DFT results

With MS-PBEl, we obtain for ZrTiO$_{4}$ (space group No. 5) ((001)-plane biaxial strain: +1.5%) a volume of 13.3 Å³ per atom.

With HSE06, we obtain for Y$_{6}$AlGaC$_{2}$ (space group No. 225) a volume of 23.1 Å³ per atom.